First-principles data

formula	functional	remark	result
Pt(110)/monolayer WSe2 contact	r2SCAN+rVV10 with HSE06 band edges	this method failed a lab check: a barrier's change between two contacts, against spectra	electron Schottky barrier 1.011 eV; hole Schottky barrier 0.739 eV
Fm-3m CoSi2(110) on Fm-3m YSe(100)	r2SCAN+rVV10	-	work of interfacial separation 1.86 J/m^2; shortest nearest-neighbour distance across the interface 2.67 Å; work function difference (CoSi2 minus YSe) 2.26 eV
Pnnm PtGe2(010) on I-42d CuBS2(110)	r2SCAN+rVV10 with HSE06 band edges	this method failed a lab check: a barrier's change between two metals on one substrate	electron Schottky barrier 1.34 eV; hole Schottky barrier 1.40 eV
WSeS/Sb2Te3 heterobilayer	HSE06 with r2SCAN's spin-orbit shift	-	computed band gap E_g of Sb2Te3 0.718 eV; computed band gap E_g of WSeS 1.904 eV